DFT results

Hartree-Fock predicts that Ba$_4$SrAu$_2$S$_4$O$_4$ (space group Immm) (remark: doubtful: it includes the strain energy of another functional's geometry) has an energy of mixing from Ba4SrAu2O8 and Ba4SrAu2S8 in the I4/mmm structure of 127.1 meV/atom.

PBEsol+SOC predicts that RuIr7 (space group Fm-3m) has a density of states within about 0.2 eV of the Fermi level of 0.887 states/eV per atom.

HSE06 hybrid DFT gives CdIr$_2$Sn$_2$ (space group P$\bar{3}$m1) (remark: without LO-TO splitting) a highest zone-center phonon of 199 cm⁻¹.

OFR2 gives CoPt$_2$Cu (space group Pmmm) a density of states within about 0.2 eV of the Fermi level of 0.701 states/eV per atom, a mean Fermi velocity of 4.308 10⁵ m/s, a spin polarisation near the Fermi level of -43.38 % and a largest spin moment on one atom of 2.022 μB.

r2SCAN meta-GGA gives Ta$_8$Ir (space group I4/mmm) (fixed V$_8$Ir cell) a mean distance to the nearest neighbour of 2.572 Å and a mean distance from the Ta site to its 8 nearest neighbours of 2.582 Å.

DFT (PBEsol) predicts that Sc$_2$CF$_2$ (space group P$\bar{3}$m1) has a formation energy of -2.53 eV per atom.

MACE-MPA-0 (machine-learned potential) gives BaCaMg$_2$ (space group P4/mmm) a bulk modulus of 20 GPa.

r2SCAN meta-GGA gives In$_2$Ga$_2$SeS$_3$ (space group Pm) a mean distance from S to its nearest neighbour of 2.294 Å and a mean distance from Se to its nearest neighbour of 2.311 Å.